DFT results

interstitial H in amorphous In2O3 (in cells of 150 atoms), charge -1, as a hydroxyl whose O is bonded to In at 2.18 Å, In at 2.20 Å, with the next O 1.68 Å from H by r2SCAN meta-GGA (remark: a learned potential made the glass; this method's wavenumbers just missed their lab check) => harmonic O-H stretch wavenumber 3196 cm-1, O-H bond length 0.989 Å, Bader charge of H 0.60 e